amorphous Si3N4 with 4.3 NH2 and 4.3 NH per nm², carrying the product of N-H* + CoCp2 → N-Co(C5H5)* + CpH, reaction Co(C5H5)* + H2 → CoH* + CpH, 1.16 nm² cell; r2SCAN+rVV10 (remark: its edge-sharing tetrahedra may be unusually reactive; one patch of a glass that a learned potential made; the precursor's own reaction is doubtful; the reference surface relaxed to a lower form; the slab has a lower form); length of the new Co-H bond in the product 1.50 Å